DFT results

compound & system & functional & remark & energy of the crystal that it was cut from relative to the bulk monoclinic (P21/c) phase [meV per cation] \\
\hline
Pmn21-HfO2 (polar orthorhombic) as a freestanding (011) slab 5 cation layers thick & indexed on a 3.4 × 5.1 × 3.8 Å cell, 1×2 cell, with 1 × (O²⁻ added on the positive face and O²⁻ taken off on the negative face) per 87 Å² cell & r2SCAN on r2SCAN+rVV10 geometries & not checked against measurements & 125.0 \\
free-standing Hf0.5Zr0.5O2 slab (parent phase: tetragonal P42/nmc, orientation: (110), cation layers: 4) & alternating Hf/Zr planes, 2 F substituting for each of 2 O per 26 Å² per side, indexed to a 3.6 × 3.6 × 5.2 Å cell & LDA on r2SCAN+rVV10 geometries & not checked against measurements & 84.7 \\
Pbcn ZrO2 (101) slab in vacuum (3 cation layers) & indices in the a, b, c = 5.0, 5.6, 5.2 Å setting, adsorbate-free & r2SCAN+rVV10 & not checked against measurements & 142.5 \\